Calculated properties

[r2SCAN+rVV10] Cl-terminated Ge(001)-(2×1), reaction GeCl2(g) + Cl* → GeCl3* (insertion in a surface bond) at a surface Sn atom next to Ge, slab model with a 2.56 nm² lateral cell: TS distance between the Ge and Sn atoms that become bonded = 2.77 Å, TS distance between the Ge and Cl atoms that become bonded = 2.43 Å, TS bond length of the Sn–Cl bond that is cleaved = 2.66 Å, lower bound on the imaginary frequency of the transition state = 76 cm^-1